HfTiO4 (space group P4/nbm, no. 125) by PBEsol -> static dielectric constant 33.2; vs experimental value: HfTiO4 (Pbcn): static permittivity = 33.3 (ceramic, quenched (high) form)
Ac4O4BrCl3 (space group I4mm, no. 107) by PBEsol -> bulk modulus 70 GPa